amorphous Al76Zr18Si6 oxide was studied in r2SCAN+rVV10 (remark: a learned potential made the glass), where its Cahill minimum lattice thermal conductivity at 300 K equals 1.3 W m⁻¹ K⁻¹, its Cahill-Pohl lower limit to the thermal conductivity at high T equals 1.7 W m⁻¹ K⁻¹, its longitudinal elastic wave speed equals 7.40 km s⁻¹ and its transverse sound velocity equals 3.98 km s⁻¹.